Simulation summary

DFT-r2SCAN gives Be3Ir2 (space group P-3m1) a calculated density of 11.47 g cm⁻³, an E_coh per atom of 5.28 eV per atom and a N(EF) of 0.58 per eV per atom.